Calculated properties

compound & case & functional & remark & shortest Ni–N interatomic distance [Å] & Ni–N distance (2nd to 3rd nearest N atoms) [Å] & interatomic distance r(Ni–N) to the 4th closest N atom [Å] \\
\hline
wurtzite GaN & Ni-for-Ga substitution (Ni_{Ga}), net charge: -1, number of unpaired electrons: 2 & DFT (PBEsol) & from a small supercell, whose images affect the defect strongly & 1.98 & 1.99 & 1.99 \\